| Compound | Symmetry | Method | Result |
|---|---|---|---|
| K$_2$SnSb$_2$Se$_6$ | No. 147 | r2SCAN+rVV10 | field gradient Vzz (Sb) -23.3 ×10²¹ V/m²; field gradient's asymmetry (Sb) 0.00; quadrupole coupling size (Sb) 306 MHz; highest NQR line (Sb) 91.9 MHz; field gradient Vzz (Se) -27.0 ×10²¹ V/m²; field gradient's asymmetry (Se) 0.82 |
| Ba$_2$Pd$_6$ZnP | No. 166 | r2SCAN | quadrupole coupling size (Zn) 37.4 MHz; highest NQR line (Zn) 11.2 MHz; field gradient Vzz (P) 3.52 ×10²¹ V/m²; field gradient's asymmetry (P) 0.00 |
| Cu$_6$NbO$_8$ | No. 22 | r2SCAN+U | field gradient Vzz (Nb) -2.24 ×10²¹ V/m²; field gradient's asymmetry (Nb) 0.80; quadrupole coupling size (Nb) 17.3 MHz; highest NQR line (Nb) 2.73 MHz |
| Pb$_3$P$_6$O$_6$N$_8$ | No. 147 | r2SCAN shifted to the HSE06 gap + SOC | refractive index at long wavelengths 2.12; electronic permittivity 4.49; refractive index at 589 nm 2.18; birefringence at long wavelengths 0.034; birefringence at 589 nm 0.038; Abbe number 27 |
| MnO$_2$ | No. 166 | r2SCAN+U+rVV10 | effective density of valence states at 300 K 1.1e+21 per cm³; distance to the next valence band of its spin 0.01 eV; distance to the valence top of the other spin 0.19 eV |
| Na$_3$Fe$_2$Br$_8$ | No. 12 | r2SCAN+U+rVV10 | site moments (Fe) 3.75 μB |
| monoclinic CrSiO2 | P2/c | r2SCAN+U | elastic constant (C44) 60.9 GPa; elastic constant (C55) 107 GPa; elastic constant (C66) 113 GPa; elastic constant (C15) 19.0 GPa; elastic constant (C25) -17.9 GPa; elastic constant (C35) 31.3 GPa |
| Sc13Sn2 | P-1 | r2SCAN | electrons outside the atoms per formula unit 0.88 |